Simulation summary

Task: estimate the DFT-HSE06 result for monoclinic Ba₂O₆PbSn in C2/m (-2% uniaxial strain along [100]).
Answer: lattice constant a 10.06 Å, cell length b 5.952 Å, lattice parameter c 5.941 Å, volumetric mass density 7.914 g/cm^3, mean nearest-neighbour distance 2.195 Å and minimum first-shell coordination distance d_min of Ba 2.717 Å